First-principles data

r2SCAN meta-GGA gives Hf2ZrIr2CuAl3 (space group Amm2) a computed band gap of 0.00 eV.